Crystal  Symmetry  Case  Method  Electron affinity [eV]
Cs2PbBr4  C2/m  (100) surface, 6.2 Å film  HSE06  1.7